Computed values

Crystal & Symmetry & System & Functional & Result & experiment \\
\hline
3R-WS$_{2}$ & R3m & ε_[1$\bar{1}$00] = +1.5%, uniaxial & HSE06+D3 & computed minimum direct band gap 2.314 eV; energy relative to the unstrained structure 2.680 meV per atom; longitudinal stress in uniaxial tension (+) or compression (−) 3.592 GPa & unstrained WS2 (3R, R3m): smallest direct gap 2.06 eV (77 K, A exciton transition energy, exciton binding not added) \\
BaCaHgAs$_{2}$ & Cmc2$_{1}$ & - & HSE06 & computed minimum direct band gap 0.808 eV & - \\
KAlTe$_{2}$ & P4$_{2}$/m & ε$_{biax}$ = -1.5% in the (001) plane & mBJ & computed minimum direct band gap 3.217 eV & - \\
tetragonal CaTiO$_{3}$ & - & +1.5% strain along the [110] axis, no transverse cell relaxation & PBEsol & computed minimum direct band gap 2.317 eV & unstrained CaTiO3 (orthorhombic perovskite, Pnma): smallest direct gap 3.5 eV (Gamma-Gamma, approximate) \\